amorphous InGaZnO<sub>4</sub> with a low mass density of 5.24 g cm⁻³, O atom (bonded to 1 In and 2 Zn; 3.84 Å from the defect) at an O vacancy (charge 0; the missing O was bonded to 1 In, 1 Ga and 1 Zn; nearest metals Ga at 1.5 Å, In at 1.9 Å, Zn at 3.0 Å, Zn at 3.4 Å and Zn at 3.7 Å)
functional: r2SCAN meta-GGA
remark: not checked against measurements; a learned potential made the glass; with the core hole its sign may differ
initial-state ΔBE(O 1s) vs. the O mean in the defect-free film: 0.07 eV
initial-state O 1s core-level binding energy shift relative to the same atom in the defect-free structure: 0.44 eV